Computed values

- PtK2C2, (11-20) surface slab, ca. 10 Å thick, in the ordered crystal's own setting: PBEsol conduction band minimum below the vacuum level 1.75 eV
- CdZnSeTe (space group R3m), (11-20) surface, 6.6 Å film: HSE06@PBE conduction band minimum below the vacuum level 3.74 eV